| formula | symmetry | case | functional | result |
|---|---|---|---|---|
| IrSnSrO6 | P-31c | evaluated at temperature T = 600 K | DFT-r2SCAN | phonon frequency at 50% of cumulative κ_lat (grain size 100 nm) 62 cm⁻¹; phonon frequency at 90% of cumulative κ_lat (grain size 100 nm) 149 cm⁻¹ |
| ZnCa2P2 | Cmc2_1 | hole transport | r2SCAN + spin-orbit coupling | S (900 K, doping 1e+18 cm⁻³) 655 uV/K; S (900 K, doping 1e+19 cm⁻³) 460 uV/K; S (900 K, doping 1e+20 cm⁻³) 272 uV/K; S (900 K, doping 1e+21 cm⁻³) 122 uV/K |